Computed values

r2SCAN predicts that AgPSe (space group Pnma) has a DOS near EF (about ±0.4 eV) of 0.120 states/eV per atom.

PBEsol predicts that CuNi2GeO6 (space group R3) has a DOS near EF (about ±0.4 eV) of 0.697 states/eV per atom, an electron spin polarization in an energy window around EF of 0.17 % and a maximum local spin moment of 0.834 μB.

r2SCAN+D3(BJ) predicts that a neutral Ta-on-Hf antisite in HfTaSe4 (space group P-3m1) (36-atom cell) has a DOS near EF (about ±0.4 eV) of 0.396 states/eV per atom.

HSE06 gives Pt8SrBaB2 (space group P6/mmm) a DOS near EF (about ±0.4 eV) of 0.359 states/eV per atom.

v2-sregTM gives a neutral Ag interstitial in Sr2MgAg3Al4 (space group P-4m2) (30-atom cell) a DOS near EF (about ±0.4 eV) of 0.495 states/eV per atom.

HSEsol gives a substitutional Cu impurity at the Nb site (Cu_Nb) in rock-salt columbium carbide (1 out of 16) a DOS near EF (about ±0.4 eV) of 0.316 states/eV per atom.

HSE06 gives neutral Pd on the In site (Pd_In) (site 3 of 3) in In6Pd (space group P4/mmm) (28-site supercell) a DOS near EF (about ±0.4 eV) of 0.363 states/eV per atom.

optB86b-vdW predicts that Al4Mo3Ti5N4 (space group P3m1) has a DOS near EF (about ±0.4 eV) of 0.553 states/eV per atom.

MS-PBEl predicts that Ti2NbTe6 (space group C2/m) has a DOS near EF (about ±0.4 eV) of 0.542 states/eV per atom.

HSE06 predicts that CsCl-type RuSi (space group Pm-3m) has a DOS near EF (about ±0.4 eV) of 0.117 states/eV per atom.

PBEsol predicts that a neutral In vacancy defect (Vac_In) in InCu2Ce (space group Fm-3m) (32-site supercell) has a DOS near EF (about ±0.4 eV) of 2.277 states/eV per atom, an electron spin polarization in an energy window around EF of 24.19 % and a maximum local spin moment of 0.318 μB.

r2SCAN gives Rh2WMo3Ti6 (space group I4mm) a DOS near EF (about ±0.4 eV) of 0.971 states/eV per atom and a mixing enthalpy with respect to P4/mmm Ti3Mo2Rh and P4/mmm Ti3W2Rh of 0.147 meV/atom.

PBEsol predicts that a substitutional Sn impurity at the Fe site (Sn_Fe) in Al3Fe2Si (space group Fd-3m) (1 out of 8) has a DOS near EF (about ±0.4 eV) of 0.512 states/eV per atom.

HSEsol+SOC predicts that a substitutional Hg impurity at the Al site (Hg_Al) in Al2C (space group P63/mmc) (1 out of 36) has a DOS near EF (about ±0.4 eV) of 0.076 states/eV per atom.

r2SCAN predicts that SnRh2 (space group Pnma) has a DOS near EF (about ±0.4 eV) of 0.687 states/eV per atom.

SCAN+rVV10 predicts that Sn substituting for Ir (12-fold site) in Ir3Si (space group I4/mcm) (1 in 24) has a DOS near EF (about ±0.4 eV) of 0.418 states/eV per atom.